HSE06 gives the (100) surface of scandium manganese gallium carbide (Sc₂Mn₂Ga₂C) [C2/m] (slab thickness = 8.7 Å) (remark: doubtful: it includes the strain energy of another functional's geometry) a surface formation energy of -0.28 J m-2. HSE06 gives a neutral magnesium vacancy defect (Vac_Mg) (next to 1 Ca, 12 Mg and 1 Pd) in intermetallic CaMg₁₁Pd [C2/m] (supercell of 52 atoms) a DOS near E_F (about ±0.4 eV) of 0.413 states/eV per atom. r²SCAN predicts that an arsenic dopant on an oxygen site (As_O) (next to 3 Ca and 3 Mg) in calcium magnesium oxide (Ca₂MgO₃) [P3̄m1] (site fraction 1/12) has a total magnetization of the cell of 1 Bohr magnetons and a maximum spin magnetic moment on a single atom of 0.379 Bohr magnetons. HISS predicts that calcium yttrium sulfide (CaYS₂) [P6₃/mmc] has a DOS near E_F (about ±0.4 eV) of 0.295 states/eV per atom. SCAN+rVV10 predicts that Pt substituting for Ir in TiFeIrGa [F-43m] (1 in 8) (remark: doubtful: it includes the strain energy of another functional's geometry) has a substitutional energy of 0.30 eV. HSE06 predicts that As substituting for Se (site 5 of 5) in W3MoS3Se5 [Pm] (1 in 20) has a calculated largest energy gap near the Fermi level of 1.244 eV and a calculated highest occupied to lowest unoccupied eigenvalue gap of 0.000 eV. vdW-DF-cx predicts that neutral ruthenium on the antimony site (Ru_Sb) in magnesium ruthenium cobalt antimonide (Mg₂RuCoSb₂) [C2/c] (24-atom cell, chemical potentials of the pure elements) (remark: doubtful: it includes the strain energy of another functional's geometry) has a formation energy E_f of 2.51 eV. r²SCAN+D3(BJ)-ATM predicts that MgCd₅Zn₆S₉Se₃ [Cm] (widely separated impurity pair) has a calculated largest energy gap near the Fermi level of 1.317 eV and a calculated highest occupied to lowest unoccupied eigenvalue gap of 1.317 eV.